{"formula": "Se", "sg": "P3_121", "observed": "Se (amorphous): shear modulus 3.76 GPa (ultrasonic sound velocity), Young's modulus 10 GPa", "xc": "DFT-PBE", "remark": "doubtful: it relaxed to a cell whose proportions differ from the given one's by over 8%", "G_Hill [GPa]": 11.65, "Young's modulus (Voigt–Reuss–Hill average) [GPa]": 28.89, "stiffness matrix element C11 [GPa]": 21.15, "stiffness matrix element C12 [GPa]": 7.21, "stiffness matrix element C13 [GPa]": 18.78, "stiffness matrix element C33 [GPa]": 77.34}
{"formula": "Mg2Co3O5", "sg": "I-4m2", "xc": "SevenNet-0 (machine-learned potential)", "G_Hill [GPa]": 30.48, "Young's modulus (Voigt–Reuss–Hill average) [GPa]": 84.18, "stiffness matrix element C11 [GPa]": 173.5, "stiffness matrix element C12 [GPa]": 72.94, "stiffness matrix element C13 [GPa]": 106.5, "stiffness matrix element C33 [GPa]": 139.9}